DFT results

Q: What does r²SCAN with spin–orbit coupling give for electrons in CaCl2-type CaBr2 (Pnnm)?
A: The peak τ-scaled power factor σS²/τ at 300 K is 11 ×10¹⁰ W/(m K² s), the peak τ-scaled power factor σS²/τ at 600 K is 33 ×10¹⁰ W/(m K² s) and the peak τ-scaled power factor σS²/τ at 900 K is 54 ×10¹⁰ W/(m K² s).

Task: estimate the HSE06 with spin–orbit coupling result for holes in BaYCuTeSe2 (Cmcm).
Answer: peak τ-scaled power factor σS²/τ at 300 K 3.8 ×10¹⁰ W/(m K² s), peak τ-scaled power factor σS²/τ at 600 K 11 ×10¹⁰ W/(m K² s) and peak τ-scaled power factor σS²/τ at 900 K 20 ×10¹⁰ W/(m K² s)